Calculated properties

## cubic Y2O3 (space group Ia-3), Ca on Y's site next to Zr on Y's site, charge -1, spin 1/2, on the Y site with 6 O at a mean 2.28 Å and the Y site with 6 O at a mean 2.28 Å, about C1 symmetry, nucleus: Y with 6 O at 2.24 to 2.37 Å, 3.81 Å from the atom with the most spin
r2SCAN on HSE06 geometries results
remark: hardly checked against measurements for such a metal; the orbital term is left out, and may be large; the isotropic part lacks core polarization
isotropic ⁸⁹Y hyperfine coupling a: -9.85 MHz
axial ⁸⁹Y hyperfine coupling b (A∥ = a + 2b): -2.45 MHz